1. scandium trialuminide [Pm-3m], Ir solute, element-rich limits at μ_i = μ_i(pure element) or where a vacancy formation energy reaches zero, other compounds neglected: RPBE on r²SCAN geometries (remark: the same calculation in r2SCAN missed its lab check) Al-rich equilibrium activation enthalpy of diffusion via V_Al, with its most stable site as the zero of energy 3.11 eV, Sc-rich equilibrium activation enthalpy of diffusion via V_Al, with its most stable site as the zero of energy 2.53 eV
2. CuAl2 [I4/mcm], dissolved Ge, rich limits set by the pure elements or spontaneous vacancies, ignoring other compounds: r²SCAN (remark: this method missed its lab check) Cu-rich equilibrium activation enthalpy of diffusion via V_Al, with its most stable site as the zero of energy 1.67 eV, Al-rich equilibrium activation enthalpy of diffusion via V_Al, with its most stable site as the zero of energy 1.91 eV
3. titanium trialuminide [I4/mmm], Mn solute, element-rich limits at μ_i = μ_i(pure element) or where a vacancy formation energy reaches zero, other compounds neglected: r²SCAN (remark: this method missed its lab check; this route is in doubt) Ti-rich equilibrium activation enthalpy of diffusion via V_Al, with its most stable site as the zero of energy 2.85 eV, Al-rich equilibrium activation enthalpy of diffusion via V_Al, with its most stable site as the zero of energy 4.81 eV